DFT results

Within vdW-DF-C09, Hf2Ni2Zn3 [C2/m] is found to have a DOS within ~0.2 eV of EF of 0.563 states/eV per atom.
Within r2SCAN meta-GGA, Sn3Ge3Si [Cm] is found to have an a of 14.11 Å, a lattice parameter b of 4.260 Å and a c-axis length of 12.82 Å.
The (100) facet of Rh2Pt [I4/mmm] (8.1 Å thick layer) was studied in mBEEF, where its vacuum work function equals 4.88 eV.
Within r2SCAN meta-GGA, the (010) facet of Ga2AlAs3 [Cc] (10.4 Å thick layer) is found to have an E_vac − E_VBM of 5.30 eV.
Within r2SCAN meta-GGA, Fe at the Co position (site 1 of 3) in Co2Pt3Ni [P4/mmm] (Fe doping level: 6.25%) is found to have a DOS within ~0.4 eV of EF of 0.894 states/eV per atom, a spin polarisation near the Fermi level of -62.53 %, a net magnetic moment of the simulation cell (spin only) of 50.93 μ_B and a max. atomic spin moment ms of 3.379 μ_B.
A neutral In-site vacancy in In2Ga2PAs3 [P-4m2] (32-atom supercell, referenced to the pure elements) was studied in r2SCAN meta-GGA, where its energy of formation equals 3.96 eV.
Within r2SCAN meta-GGA, the (10-10) surface of Zr3Ni4Si2 [P-62m] (10.9 Å film) is found to have a vacuum work function of 3.81 eV.
Within GGA-PBEsol, the (010) facet of Zr2CoS4 [Cm] (5.4 Å thick layer) is found to have an E_vac − E_VBM of 4.57 eV.